Computed values

Within HSE06 on r2SCAN geometries, a Zn atom (bonded to 5 O; to 4 O without the defect; 2.56 Å from the defect) at an O vacancy holding one H (charge +1; as H on metal; the missing O was bonded to 2 In and 2 Zn; nearest metals Zn at 1.9 Å, In at 2.3 Å, Zn at 2.6 Å, In at 2.7 Å and Zn at 3.1 Å) in amorphous ternary oxide containing indium and zinc in a mole ratio of 1 to 2 (remark: such values missed their lab check; a learned potential made the glass) is found to have a zinc-67 quadrupolar coupling C_Q of -25.5 MHz.
A Zn atom (bonded to 5 O at 1.98 to 2.12 Å) in amorphous ternary oxide containing indium and zinc in a mole ratio of 2 to 1 (no defects, quench #5) was studied in r²SCAN (remark: such values missed their lab check; a learned potential made the glass), where its zinc-67 quadrupolar coupling C_Q equals 8.1 MHz and its electric field gradient asymmetry parameter equals 0.25.
Within HSE06 on r2SCAN geometries, a Zn atom (bonded to 4 O; to 5 O without the defect; 2.26 Å from the defect) at interstitial H (charge -1; as a hydroxyl; nearest metals Zn at 2.3 Å, Zn at 2.3 Å, Zn at 2.4 Å, Zn at 2.6 Å and Zn at 2.9 Å) in amorphous ternary oxide containing gallium and zinc in a mole ratio of 1 to 5 (remark: such values missed their lab check; a learned potential made the glass; it may ionize in a larger cell; metals trap two of the electrons, and in HSE06 such forms are almost never as stable as charge +1; includes a lasting rearrangement of the glass) is found to have a zinc-67 quadrupolar coupling C_Q of 20.9 MHz.
A Zn atom (bonded to 4 O; 3.25 Å from the defect) at an O vacancy with one H 2.1 Å away (charge +1; as H on metal; the missing O was bonded to 3 Ga; the metals nearest to the vacant site are Ga at 1.9 Å, Ga at 2.2 Å, Ga at 2.4 Å, Zn at 2.6 Å and Zn at 2.7 Å) in amorphous Ga-Zn oxide (Ga:Zn = 1:2) was studied in LAK on r2SCAN geometries (remark: such values missed their lab check; a learned potential made the glass), where its zinc-67 quadrupolar coupling C_Q equals 18.8 MHz.
A Zn atom (bonded to 5 O at 1.94 to 2.28 Å) in amorphous oxide with a metal composition of In:Ga:Zn = 1:3:6 (no defects, quench #5) was studied in r²SCAN (remark: such values missed their lab check; a learned potential made the glass), where its zinc-67 quadrupolar coupling C_Q equals -20.1 MHz and its electric field gradient asymmetry parameter equals 0.70.
Within HSE06 on r2SCAN geometries, a Zn atom (bonded to 5 O at 1.99 to 2.36 Å) in amorphous ternary oxide containing indium and zinc in a mole ratio of 1 to 1 (no defects, quench #5) (remark: such values missed their lab check; a learned potential made the glass) is found to have a zinc-67 quadrupolar coupling C_Q of 20.7 MHz.
Within r²SCAN, a Zn atom (bonded to 4 O; 3.54 Å from the defect) at an O vacancy holding one H (charge +1; as H on metal; the missing O was bonded to 3 In and 1 Zn; nearest metals Zn at 1.9 Å, In at 2.1 Å, In at 2.2 Å, In at 2.8 Å and Zn at 3.0 Å) in amorphous In-Ga-Zn oxide (In:Ga:Zn = 5:1:3) (remark: such values missed their lab check; a learned potential made the glass) is found to have a zinc-67 quadrupolar coupling C_Q of 27.8 MHz and an electric field gradient asymmetry parameter of 0.68.
Within r²SCAN, a Zn atom (bonded to 4 O at 1.97 to 2.08 Å) in amorphous ternary oxide containing indium and zinc in a mole ratio of 5 to 1 (no defects, quench #4) (remark: such values missed their lab check; a learned potential made the glass) is found to have a zinc-67 quadrupolar coupling C_Q of -18.3 MHz and an electric field gradient asymmetry parameter of 0.65.
Within HSE06 on r2SCAN geometries, a Zn atom (bonded to 4 O; 3.18 Å from the defect) at interstitial H (charge +1; as a hydroxyl; nearest metals Zn at 2.3 Å, Zn at 2.6 Å, In at 2.7 Å, Ga at 2.7 Å and Zn at 2.7 Å) in amorphous InGaZnO4 (cooled at 270 K/ps) (remark: such values missed their lab check; a learned potential made the glass) is found to have a zinc-67 quadrupolar coupling C_Q of 26.4 MHz.
Within r²SCAN, a Zn atom (bonded to 4 O; 2.57 Å from the defect) at an O vacancy (charge +2; the missing O was bonded to 2 In and 1 Zn; nearest metals Zn at 2.4 Å, Zn at 2.6 Å, In at 2.7 Å, In at 3.0 Å and In at 3.1 Å) in amorphous oxide with a metal composition of In:Ga:Zn = 2:1:3 (remark: such values missed their lab check; a learned potential made the glass) is found to have a zinc-67 quadrupolar coupling C_Q of 17.2 MHz and an electric field gradient asymmetry parameter of 0.22.
A Zn atom (bonded to 4 O; 3.96 Å from the defect) at an O vacancy (charge +2; the missing O was bonded to 1 In and 2 Zn; nearest metals In at 2.1 Å, Zn at 2.3 Å, Zn at 2.4 Å, Zn at 3.1 Å and Zn at 3.1 Å) in amorphous In-Zn oxide (In:Zn = 1:5) was studied in r²SCAN (remark: such values missed their lab check; a learned potential made the glass), where its zinc-67 quadrupolar coupling C_Q equals 16.4 MHz and its electric field gradient asymmetry parameter equals 0.39.
Within r²SCAN, a Zn atom (bonded to 4 O; 3.96 Å from the defect) at an O vacancy with one H 3.4 Å away (charge -1; as H on metal; the missing O was bonded to 4 Zn; the metals nearest to the vacant site are In at 1.8 Å, Zn at 1.9 Å, Zn at 1.9 Å, Zn at 2.7 Å and Zn at 3.1 Å) in amorphous In-Zn oxide (In:Zn = 1:3) (remark: such values missed their lab check; a learned potential made the glass; it may ionize in a larger cell; metals trap two of the electrons, and in HSE06 such forms are almost never as stable as charge +1) is found to have a zinc-67 quadrupolar coupling C_Q of 23.4 MHz and an electric field gradient asymmetry parameter of 0.83.
A Zn atom (bonded to 5 O; to 4 O without the defect; 3.34 Å from the defect) at interstitial H (charge -1; as H on metal; nearest metals Ga at 1.6 Å, Zn at 2.6 Å, Ga at 2.8 Å, Zn at 2.9 Å and In at 3.0 Å) in amorphous oxide with a metal composition of In:Ga:Zn = 1:2:1 was studied in HSE06 on r2SCAN geometries (remark: such values missed their lab check; a learned potential made the glass; usually not the lowest form at this charge; includes a lasting rearrangement of the glass), where its zinc-67 quadrupolar coupling C_Q equals 19.8 MHz.
A Zn atom (bonded to 4 O; 3.30 Å from the defect) at interstitial H (charge -1; as a hydroxyl; nearest metals Zn at 2.4 Å, Zn at 2.5 Å, Zn at 2.6 Å, Zn at 2.7 Å and In at 2.8 Å) in amorphous oxide with a metal composition of In:Ga:Zn = 1:1:2 was studied in HSE06 on r2SCAN geometries (remark: such values missed their lab check; a learned potential made the glass; it may ionize in a larger cell; metals trap two of the electrons, and in HSE06 such forms are almost never as stable as charge +1), where its zinc-67 quadrupolar coupling C_Q equals -20.3 MHz.
A Zn atom (bonded to 4 O; 3.44 Å from the defect) at an O vacancy with one H 2.4 Å away (charge -1; as H on metal; the missing O was bonded to 1 In and 2 Zn; the metals nearest to the vacant site are Zn at 1.5 Å, Zn at 1.6 Å, In at 2.4 Å, Zn at 2.8 Å and Zn at 2.9 Å) in amorphous In-Ga-Zn oxide (In:Ga:Zn = 5:1:6) was studied in LAK on r2SCAN geometries (remark: such values missed their lab check; a learned potential made the glass; it may ionize in a larger cell; metals trap two of the electrons, and in HSE06 such forms are almost never as stable as charge +1), where its zinc-67 quadrupolar coupling C_Q equals 26.9 MHz.
Within HSE06 on r2SCAN geometries, a Zn atom (bonded to 5 O at 2.00 to 2.07 Å) in amorphous In-Ga-Zn oxide (In:Ga:Zn = 10:1:1) (defect-free, quenched sample 5) (remark: such values missed their lab check; a learned potential made the glass) is found to have a zinc-67 quadrupolar coupling C_Q of 14.2 MHz.
A Zn atom (bonded to 4 O; 3.70 Å from the defect) at interstitial H (charge -1; as H on metal; nearest metals Zn at 1.6 Å, Zn at 2.0 Å, Zn at 3.2 Å, Ga at 3.2 Å and Zn at 3.5 Å) in amorphous ternary oxide containing gallium and zinc in a mole ratio of 1 to 1 was studied in r²SCAN (remark: such values missed their lab check; a learned potential made the glass; usually not the lowest form at this charge), where its zinc-67 quadrupolar coupling C_Q equals 19.4 MHz and its electric field gradient asymmetry parameter equals 0.43.
A Zn atom (bonded to 3 O at 1.83 to 1.94 Å) in amorphous oxide with a metal composition of In:Ga:Zn = 2:3:1 (no defects, quench #6) was studied in r²SCAN (remark: such values missed their lab check; a learned potential made the glass), where its zinc-67 quadrupolar coupling C_Q equals 57.4 MHz and its electric field gradient asymmetry parameter equals 0.45.
A Zn atom (bonded to 4 O at 1.93 to 2.09 Å) in amorphous ternary oxide containing gallium and zinc in a mole ratio of 2 to 1 (no defects, quench #5) was studied in r²SCAN (remark: such values missed their lab check; a learned potential made the glass), where its zinc-67 quadrupolar coupling C_Q equals 23.8 MHz and its electric field gradient asymmetry parameter equals 0.50.
A Zn atom (neighbours O at 1.95, 1.98, 2.16 and 2.28 Å; H at 1.77 Å; nearest metal In at 3.10 Å; 1.77 Å from the defect) at interstitial H (charge -1; as H on metal; nearest metals Zn at 1.8 Å, In at 1.8 Å, In at 2.7 Å, Zn at 3.3 Å and Zn at 3.3 Å) in amorphous oxide with a metal composition of In:Ga:Zn = 3:2:1 was studied in r²SCAN (remark: such values missed their lab check; a learned potential made the glass; usually not the lowest form at this charge), where its zinc-67 quadrupolar coupling C_Q equals -25.4 MHz and its electric field gradient asymmetry parameter equals 0.56.
A Zn atom (bonded to 5 O; to 6 O without the defect; 3.14 Å from the defect) at interstitial H (charge -1; as a hydroxyl; nearest metals Ga at 2.3 Å, Ga at 2.4 Å, Ga at 2.6 Å, Ga at 2.7 Å and Zn at 3.1 Å) in amorphous ternary oxide containing gallium and zinc in a mole ratio of 5 to 1 was studied in r²SCAN (remark: such values missed their lab check; a learned potential made the glass; metals trap two of the electrons), where its zinc-67 quadrupolar coupling C_Q equals -13.1 MHz and its electric field gradient asymmetry parameter equals 0.79.